Calculations on a free-standing (11-20) film of 8 cation layers cut from hexagonal (P-3m1) La2O3 (indexed on a 3.9 × 3.9 × 6.1 Å cell, with 4 H2O taken up on each face per 41 Å² cell) with r²SCAN on r²SCAN+rVV10 geometries (remark: not checked against measurements) yield an energy relative to the bulk hexagonal (P-3m1) phase and free H2O at 0 K of -260.5 meV per cation.